DFT results

HSE predicts that Pd on the Zr site in baddeleyite (ZrO<sub>2</sub>) (N↑ − N↓ equivalent to 1 μB at q = +1 and 0 μB at q = 0) (remark: the same atoms are lower as another defect; such values missed their lab check) has an effective phonon frequency ħΩ for charge state +1 in the +1/0 configuration coordinate diagram of 30 meV, an E(q = 0, R<sub>eq</sub> of q = +1) − E(q = 0, R<sub>eq</sub> of q = 0) of 1.04 eV, a S<sub>HR</sub> in charge state 0, from the geometry of charge state +1 of 26, an effective phonon frequency ħΩ for charge state 0 in the +1/0 configuration coordinate diagram of 33 meV and an emission bandwidth at 0 K for electron capture by a center of charge +1 of 0.50 eV.
DD-r2SCAN gives vanadium on the Ti site in anatase (TiO<sub>2</sub>) (N↑ − N↓ equivalent to 1 μB at q = +2 and 0 μB at q = +1) (remark: the same atoms are lower as another defect; such values missed their lab check) an effective phonon frequency ħΩ for charge state +2 in the +2/+1 configuration coordinate diagram of 38 meV, an E(q = +1, R<sub>eq</sub> of q = +2) − E(q = +1, R<sub>eq</sub> of q = +1) of 1.46 eV, a S<sub>HR</sub> in charge state +1, from the geometry of charge state +2 of 29, an effective phonon frequency ħΩ for charge state +1 in the +2/+1 configuration coordinate diagram of 45 meV and an emission bandwidth at 0 K for electron capture by a center of charge +2 of 0.63 eV.
HSE predicts that Sn on the Ga site adjacent to a Ga vacancy in InGaZnO<sub>4</sub> [P2/m] (no cation disorder, net spin moment 1 μB in charge state +1 and 2 μB in charge state 0, charge state +1 being a metastable configuration) (remark: may be a broken-symmetry spin state; one charge is never the lowest (negative U); the spin is unsure; such values missed their lab check) has an effective phonon frequency ħΩ for charge state +1 in the +1/0 configuration coordinate diagram of 26 meV, an E(q = 0, R<sub>eq</sub> of q = +1) − E(q = 0, R<sub>eq</sub> of q = 0) of 0.98 eV, a S<sub>HR</sub> in charge state 0, from the geometry of charge state +1 of 28, an effective phonon frequency ħΩ for charge state 0 in the +1/0 configuration coordinate diagram of 29 meV and an emission bandwidth at 0 K for electron capture by a center of charge +1 of 0.42 eV.